DFT results

LaCu2Bi2S2O4 [No. 12], B_S, 1 in 8; LDA; density of states within about 0.4 eV of the Fermi level: 0.221 states/eV per atom
Sr3LaTa2Fe2O12 [P1], F substituting for O (site 3 of 12), 4.17% F; r²SCAN+rVV10; density of states within about 0.4 eV of the Fermi level: 0.136 states/eV per atom; spin polarisation near the Fermi level: -100 %; net spin moment of the cell: 17 μB; largest spin moment on one atom: 3.759 μB
A15 V3Pd [No. 223]; HSE12; density of states within about 0.4 eV of the Fermi level: 0.765 states/eV per atom
Pt2Te3 [No. 166]; LDA; density of states within about 0.4 eV of the Fermi level: 0.336 states/eV per atom
TiSnS2Se2 [No. 44]; r²SCAN+rVV10; density of states within about 0.4 eV of the Fermi level: 0.186 states/eV per atom
AuBi2Te [No. 166], Au_Bi^×, 28-atom cell; vdW-DF; density of states within about 0.4 eV of the Fermi level: 0.515 states/eV per atom
PtAl4Si [No. 166], Al_Si^×, 24-atom cell; PBEsol (remark: doubtful); density of states within about 0.4 eV of the Fermi level: 0.338 states/eV per atom
W2MoVTe8 [No. 25]; r²SCAN+rVV10; density of states within about 0.4 eV of the Fermi level: 0.323 states/eV per atom; spin polarisation near the Fermi level: -16.58 %; largest spin moment on one atom: 1.238 μB